Calculated properties

| Formula | Space group | System | Theory | Volume [Å^3/atom] |
|---|---|---|---|---|
| triclinic YLaO4 | P1 | under biaxial strain of +4.5% in the (010) plane | TM | 14.8 |
| tetragonal Sr2HFCl2 | P-4m2 | - | HSE12 | 19.7 |